Computed values

InGaZnO4 (space group R3m) doped with 1.4×10²¹ cm⁻³ Pb on 11.1% of the Ga sites, crystal with Ga and Zn in separate layers, periodic array of neutral dopants, at the undoped r2SCAN lattice, no spin-orbit coupling by r2SCAN (remark: not checked against measurements; its carriers are neither clearly free nor bound) -> calculated mean energy of the majority-spin Pb s level in the gap (above the valence band edge) 1.45 eV, calculated bottom of the majority-spin Pb s level in the gap (above the valence band edge) 1.33 eV, calculated top of the majority-spin Pb s level in the gap (above the valence band edge) 1.54 eV, filling of the majority-spin Pb s level in the gap 96 %, share on Pb of the majority-spin Pb s level in the gap 33 %